When the neutral Ge_Sn defect in Zn2SnGeO6 (R3) (40 atoms per supercell, pure elements as reference) is calculated with PBEsol (remark: doubtful: it includes the strain energy of another functional's geometry), the energy of formation is -1.03 eV.